Calculated properties

Eliashberg theory (on r2SCAN's linear response, with PBEsol's spin-orbit correction) predicts that Hf1 N4 Zr5 (#12) has a Sommerfeld coefficient γ (r2SCAN, SOC-corrected where applicable) of 16.91 mJ/(mol K²), an anisotropic Eliashberg T_c (r2SCAN, with any spin-orbit correction) of 3.5 K, an electron-phonon coupling constant λ of 0.59, an isotropic Eliashberg T_c of 3.3 K, a relative spread of the superconducting gap over the Fermi surface (r2SCAN, with any SOC correction) of 44 % and a clean-limit London penetration depth (r2SCAN, with any spin-orbit correction) of 74 nm.